N dangling bond (backed by two Si) near the interface of Si$_{3}$N$_{4}$ on the polar faces of GaN, 3.3 Å into the amorphous Si3N4 from interface 2, the N face, (000-1), of GaN against Si3N4, total charge 0, reaction: N-H → bare N + H on a nearby anion
functional: HISS
remark: one path at one site in one model; the reactants have a lower arrangement; not checked against measurements
energy of the initial state relative to the neutral passivated site alone: 0.33 eV

C_3≡Si• defect near the interface of SiO$_{2}$ on the polar faces of 4H-SiC, 0.8 Å into the 4H-SiC from interface 1, the Si face, (0001), of 4H-SiC against SiO2, total charge 0, reaction: Si-H → bare Si + H in a nearby bond
functional: RPBE
remark: one path at one site in one model; the bonds that change differ from those named; the reactants have a lower arrangement; the same calculation in HSE06 missed its lab check
energy of the initial state relative to the neutral passivated site alone: 0.04 eV